{"formula": "amorphous In-Ga-Zn oxide (In:Ga:Zn = 1:1:4)", "case": "O atom (bonded to 1 In and 4 Zn; 3.12 Å from the defect) at an O vacancy with one H 3.8 Å away (charge -1; as H on metal; the missing O was bonded to 1 In, 1 Ga and 2 Zn; the metals nearest to the vacant site are Zn at 1.6 Å, In at 1.6 Å, Zn at 2.1 Å, Zn at 2.4 Å and Ga at 2.9 Å)", "xc": "r²SCAN", "remark": "not checked against measurements; a learned potential made the glass; it may ionize in a larger cell; metals trap two of the electrons, and in HSE06 such forms are almost never as stable as charge +1; without the cell's charged background, about 0.2 eV higher per unit of positive charge; with the core hole its sign may differ", "initial-state O 1s core-level binding energy shift relative to the O average in the defect-free film [eV]": 0.11, "initial-state O 1s core-level binding energy shift relative to the same atom in the defect-free structure [eV]": 0.02}
{"formula": "a-InGaZnO (In:Ga:Zn = 1:3:6)", "case": "O atom (bonded to 2 In and 2 Zn; 3.97 Å from the defect) at an O vacancy holding one H (charge -1; as H on metal; the missing O was bonded to 2 Ga and 2 Zn; nearest metals Zn at 1.8 Å, Zn at 2.2 Å, Ga at 2.7 Å, Ga at 3.1 Å and Ga at 3.4 Å)", "xc": "r²SCAN", "remark": "not checked against measurements; a learned potential made the glass; it may ionize in a larger cell; metals trap two of the electrons, and in HSE06 such forms are almost never as stable as charge +1; without the cell's charged background, about 0.2 eV higher per unit of positive charge; with the core hole its sign may differ", "initial-state O 1s core-level binding energy shift relative to the O average in the defect-free film [eV]": -0.43, "initial-state O 1s core-level binding energy shift relative to the same atom in the defect-free structure [eV]": -0.16}
{"formula": "a-InGaZnO (In:Ga:Zn = 1:2:1)", "case": "O atom (bonded to 1 In, 1 Ga and 1 Zn; 3.60 Å from the defect) at interstitial H (charge +1; as a hydroxyl; nearest metals Ga at 2.4 Å, Ga at 2.5 Å, In at 2.6 Å, Ga at 2.7 Å and In at 3.0 Å)", "xc": "r²SCAN", "remark": "not checked against measurements; a learned potential made the glass; without the cell's charged background, about 0.2 eV higher per unit of positive charge; with the core hole its sign may differ", "initial-state O 1s core-level binding energy shift relative to the O average in the defect-free film [eV]": -0.09, "initial-state O 1s core-level binding energy shift relative to the same atom in the defect-free structure [eV]": 0.11}
{"formula": "amorphous indium-gallium oxide (2:1 In:Ga)", "case": "O atom (bonded to 2 In and 2 Ga; 2.63 Å from the defect) at an O vacancy (charge +2; the missing O was bonded to 2 In and 1 Ga; nearest metals Ga at 2.0 Å, In at 2.0 Å, In at 2.5 Å, In at 3.4 Å and In at 3.4 Å)", "xc": "r²SCAN", "remark": "not checked against measurements; a learned potential made the glass; without the cell's charged background, about 0.2 eV higher per unit of positive charge; with the core hole its sign may differ", "initial-state O 1s core-level binding energy shift relative to the O average in the defect-free film [eV]": 0.23, "initial-state O 1s core-level binding energy shift relative to the same atom in the defect-free structure [eV]": 0.47}
{"formula": "amorphous InGaZnO4 cooled from the melt at 3 K/ps", "case": "O atom (bonded to 1 Ga and 2 Zn; to 1 Ga and 3 Zn without the defect; 2.46 Å from the defect) at an O vacancy (charge 0; the missing O was bonded to 2 In and 2 Zn; nearest metals In at 1.9 Å, In at 1.9 Å, Zn at 2.2 Å, Zn at 2.3 Å and Ga at 3.4 Å)", "xc": "r²SCAN", "remark": "not checked against measurements; a learned potential made the glass; with the core hole its sign may differ", "initial-state O 1s core-level binding energy shift relative to the O average in the defect-free film [eV]": -0.44, "initial-state O 1s core-level binding energy shift relative to the same atom in the defect-free structure [eV]": 0.17}
{"formula": "amorphous indium-gallium oxide (1:1 In:Ga)", "case": "O atom (bonded to 3 In and 1 Ga; 3.94 Å from the defect) at interstitial H (charge +1; as a hydroxyl; nearest metals Ga at 2.3 Å, Ga at 2.5 Å, In at 2.7 Å, In at 2.8 Å and Ga at 3.3 Å)", "xc": "r²SCAN", "remark": "not checked against measurements; a learned potential made the glass; includes a lasting rearrangement of the glass; without the cell's charged background, about 0.2 eV higher per unit of positive charge; with the core hole its sign may differ", "initial-state O 1s core-level binding energy shift relative to the O average in the defect-free film [eV]": 0.55, "initial-state O 1s core-level binding energy shift relative to the same atom in the defect-free structure [eV]": 0.12}
{"formula": "amorphous In-Zn oxide (In:Zn = 1:5)", "case": "O atom (bonded to 4 Zn; 3.14 Å from the defect) at interstitial H (charge +1; as a hydroxyl; nearest metals Zn at 2.3 Å, Zn at 2.4 Å, Zn at 2.6 Å, Zn at 2.7 Å and Zn at 2.8 Å)", "xc": "r²SCAN", "remark": "not checked against measurements; a learned potential made the glass; includes a lasting rearrangement of the glass; without the cell's charged background, about 0.2 eV higher per unit of positive charge; with the core hole its sign may differ", "initial-state O 1s core-level binding energy shift relative to the O average in the defect-free film [eV]": -0.19, "initial-state O 1s core-level binding energy shift relative to the same atom in the defect-free structure [eV]": -0.20}
{"formula": "a-HfO2/a-Al2O3 stack", "case": "model's only O atom bonded to two Al and two Hf in the amorphous Al2O3 in a stack", "xc": "PBEsol on HSE06 geometries", "remark": "atoms' shifts narrowly missed their lab check; one small model of the interface", "initial-state O 1s BE shift vs. the mean BE inside a-Al2O3 [eV]": 0.21}